crystal & space group & functional & result \\
\hline
rhombohedral Cs$_{3}$HgMn$_{2}$Cl$_{9}$ & R$\bar{3}$m, rhombohedral & r2SCAN+U+rVV10 & net magnetization 0.00 μ_B/atom \\
Ti2RhSn & P4/mmm & DFT-r2SCAN & incompressibility 150 GPa \\
rhombohedral Cd$_{2}$ScSbO$_{6}$ & R3, rhombohedral & DFT-r2SCAN & modulus of elasticity in shear 80.1 GPa; elastic modulus (E) 207 GPa; Poisson's ratio σ 0.29; density 6.64 g/cc; B 163 GPa; universal anisotropy index A^U 0.21 \\
CsFeH3CP2O10 & P21/c & r2SCAN+U+rVV10 & average spin moment per Fe atom including induced moments 5 μ_B \\